DFT results

| Formula | Space group | Case | Method | Remark | Result | experiment |
|---|---|---|---|---|---|---|
| ScGaN2 | R-3m | - | LDA | - | calculated band gap E<sub>g</sub> 0.72 eV | - |
| ReMn<sub>2</sub>Cu<sub>3</sub>Al<sub>6</sub> | C2/m, no. 12 | +4.5% uniaxial strain along [001] | PBE | - | cell parameter a 12.06 Å; cell parameter along the b axis 4.020 Å; lattice parameter c 7.961 Å; theoretical density 6.527 g/cm³; mean nearest-neighbor separation 2.600 Å; shortest Mn nearest-neighbour distance 2.585 Å | - |
| VO<sub>2</sub> | Fm-3m, no. 225 | - | AM05 | - | net spin moment 0.33 μB per atom | - |
| SnGe9Si2 | P3m1 | -2.4% biaxial strain in the (0001) plane | PBEsol | - | volume 22.5 A^3/atom | - |
| Cd5HgSe3Te3 | Cm | - | PBEsol | - | cell parameter a 7.717 Å; cell parameter along the b axis 13.36 Å; lattice parameter c 7.722 Å; theoretical density 6.114 g/cm³; mean nearest-neighbor separation 2.682 Å; β (conventional cell) 109.5 degrees | - |
| CsRbPbCl6 | F-43m | - | PBE0@PBE | - | calculated minimum direct band gap 3.160 eV | - |
| Cs<sub>2</sub>SnBrClI<sub>4</sub> | I4mm, no. 107 | +1.5% biaxial strain in the (001) plane | PBE | - | calculated band gap E<sub>g</sub> 0.56 eV | - |
| ThTiB<sub>4</sub> | Cmmm, no. 65 | - | PET-MAD-S 1.6 (machine-learned potential) | without LO-TO splitting | ω<sub>max</sub>(Γ) 853 cm-1 | - |
| ThNi<sub>2</sub> | Fd-3m, no. 227 | - | r2SCAN | - | lowest q = 0 optical phonon frequency ν<sub>opt</sub> (minus sign if imaginary) 88.66 cm-1 | - |
| MnFeBr4 | - | sheet, +1% uniaxial strain in its plane, at right angles to a shortest lattice vector | PBEsol | - | cell parameter a 3.704 Å; cell parameter along the b axis 6.541 Å; mean nearest-neighbor separation 2.604 Å; thickness between the outermost atoms 2.989 Å; shortest Br nearest-neighbour distance 2.592 Å; longest Br bond length in the first coordination shell 2.662 Å | - |
| Mg<sub>2</sub>AsI | R3m, no. 160 | - | HSE03 | - | calculated band gap E<sub>g</sub> 1.29 eV | - |
| KLaO<sub>2</sub> | R-3m, no. 166 | +2.4% biaxial strain in the (10-10) plane | LDA | - | cell parameter a 3.647 Å; lattice parameter c 18.57 Å; theoretical density 4.801 g/cm³; mean nearest-neighbor separation 2.511 Å; shortest K nearest-neighbour distance 2.814 Å; longest K bond length in the first coordination shell 2.881 Å | unstrained KLaO2 (α-NaFeO2 type, R-3m): a = 3.7, c = 18.71 Å (X-ray powder diffraction), density 4.68 g/cm³ (powder, directly measured, not X-ray density) |